First-principles data

DFT (LDA) gives Cd1 S1 Se3 Zn3 in R3m, no. 160 a c$_{13}$ of 46.97 GPa, a c$_{33}$ of 120.7 GPa, a c$_{44}$ of 22.98 GPa, a Poisson's ratio (Voigt–Reuss–Hill average) of 0.333, a longitudinal wave speed c$_{L}$ in a polycrystal of 4.429 km/s and an aggregate shear-wave velocity V$_{S}$ of 2.216 km/s.
DFT-PBE predicts that C2 Hf1 Ta1 in P4/mmm, no. 123 (in the unit cell of TiTaC$_{2}$) has a c$_{13}$ of 159.0 GPa, a c$_{33}$ of 930.7 GPa, a c$_{44}$ of 209.2 GPa, a Poisson's ratio (Voigt–Reuss–Hill average) of 0.234, a longitudinal wave speed c$_{L}$ in a polycrystal of 7.175 km/s and an aggregate shear-wave velocity V$_{S}$ of 4.225 km/s.
DFT-PBE predicts that ZrNbN2 in P4/mmm has a c$_{13}$ of 132.3 GPa, a c$_{33}$ of 550.5 GPa, a c$_{44}$ of 110.4 GPa, a Poisson's ratio (Voigt–Reuss–Hill average) of 0.281, a longitudinal wave speed c$_{L}$ in a polycrystal of 7.770 km/s and an aggregate shear-wave velocity V$_{S}$ of 4.291 km/s.
DFT-r2SCAN gives Cd1 Ga2 O4 in I$\bar{4}$, no. 82 a c$_{13}$ of 74.24 GPa, a c$_{33}$ of 80.91 GPa, a c$_{44}$ of 42.00 GPa, a Poisson's ratio (Voigt–Reuss–Hill average) of 0.353, a longitudinal wave speed c$_{L}$ in a polycrystal of 4.808 km/s and an aggregate shear-wave velocity V$_{S}$ of 2.294 km/s.
PBEsol+D3(BJ)-ATM predicts that Al3 As1 P2 in P3m1, no. 156 has a c$_{13}$ of 47.51 GPa, a c$_{33}$ of 162.6 GPa and a c$_{44}$ of 38.21 GPa.
DFT (LDA) gives La2 O6 Pb1 Sn1 in R$\bar{3}$, no. 148 a c$_{13}$ of 44.13 GPa, a c$_{33}$ of 123.0 GPa, a c$_{44}$ of 32.53 GPa, a Poisson's ratio (Voigt–Reuss–Hill average) of 0.315, a longitudinal wave speed c$_{L}$ in a polycrystal of 4.515 km/s and an aggregate shear-wave velocity V$_{S}$ of 2.345 km/s.
DFT-PBE gives In1 N4 Sc2 Y1 in P4/mmm, no. 123 a c$_{13}$ of 113.5 GPa, a c$_{33}$ of 316.2 GPa, a c$_{44}$ of 120.4 GPa, a Poisson's ratio (Voigt–Reuss–Hill average) of 0.230, a longitudinal wave speed c$_{L}$ in a polycrystal of 7.614 km/s and an aggregate shear-wave velocity V$_{S}$ of 4.510 km/s.
PBE+D3(BJ) predicts that S1 Se1 Si1 in P3m1, no. 156 (in the unit cell of GeSSe) has a c$_{13}$ of 5.06 GPa, a c$_{33}$ of 24.98 GPa, a c$_{44}$ of 13.22 GPa and a Poisson's ratio (Voigt–Reuss–Hill average) of 0.168.